First-principles data

r2SCAN on HSE06 geometries gives Ag on Zn's site in wurtzite ZnO (space group P63mc) (charge +1, spin 1, about Cs symmetry, nucleus: Zn with 4 O at 1.95 to 2.02 Å, 3.42 Å from the atom with the most spin, mean of 3 alike) a zinc-67 nuclear quadrupole coupling constant (NQCC) of 10.1 MHz and a Voronoi atomic spin population ρ of 0.007 electrons.

DD-PBE0 on HSE06 geometries gives Zn on Ga's site next to Zn on Ga's site in InGaZnO4 (space group P2/m) (Ga and Zn ordered in rows, charge -1, spin 1/2, about Cs symmetry, nucleus: Zn with 4 O at 1.94 to 2.00 Å, 2.46 Å from the atom with the most spin) a zinc-67 nuclear quadrupole coupling constant (NQCC) of 11.4 MHz and a Voronoi atomic spin population ρ of 0.015 electrons.